Simulation summary

DFT (r2SCAN) predicts that an O atom (bonded to 3 In and 1 Ga; 3.13 Å from the defect) at an O vacancy holding two H (charge 0; as two H on metals; the missing O was bonded to 2 In, 1 Ga and 1 Zn; nearest metals Ga at 1.8 Å, In at 2.2 Å, In at 2.3 Å, Zn at 2.3 Å and In at 3.6 Å) in InGaZnO4 (amorphous, quench rate = 270 K/ps) (remark: not checked against measurements; a learned potential made the glass; with the core hole its sign may differ) has an initial-state ΔBE(O 1s) vs. the O mean in the defect-free film of -0.02 eV and a ΔE_B(O 1s, initial state) with respect to the same site in the defect-free cell of -0.04 eV.